Simulation summary

With HSE06+D3(BJ), we obtain for trigonal ZrNb2SeTe5 (space group P3m1) (+2.4% biaxial strain parallel to (0001), zero out-of-plane strain) a computed band-gap energy of 0.00 eV. With DD-r²SCANH, we obtain for C16H10ZnN4S4 (space group C2) (+2% biaxial strain in the (010) plane) a computed band-gap energy of 4.79 eV. Calculations on tetragonal Nb5LaK2O15 (space group P4/mbm) ((001) in-plane biaxial strain of -1.2%) with GGA-PBEsol yield a computed band-gap energy of 1.99 eV. With SOGGA, we obtain for TiMoAs2 (space group Pmc21) (+2% uniaxial strain along [001], other dimensions held) a computed band-gap energy of 0.00 eV.